Calculated properties

regular Si-O bond in the near-interface region of SiO$_{2}$ on the polar surfaces of the 4H polytype of SiC, 1.7 Å into the amorphous SiO2 from interface 1, the Si face, (0001), of 4H-SiC against SiO2, total charge 0, reaction: among the atoms of Si-O + HF, a step that breaks F-H and forms Si-F and O-H; r2SCAN+rVV10 (remark: one path at one site in one model; a more direct path may be much lower; not checked against measurements); apparent reaction barrier measured from the isolated neutral site and gaseous HF 1.18 eV